DFT results

| formula | space group | case | theory | remark | defect formation energy [eV] |
|---|---|---|---|---|---|
| GaNi₃LaB | P3̄1m, no. 162 | neutral V_La defect (next to 6 B, 2 La and 12 Ni), 36-atom host supercell, chemical potentials taken from the elemental phases | optB86b-vdW | doubtful: it includes the strain energy of another functional's geometry | 1.8 |
| MoNb₂TaS₈ | P6̄m2, no. 187 | neutral Nbᵢ defect, 48-atom host supercell, chemical potentials taken from the elemental phases | rVV10 | - | -2.0 |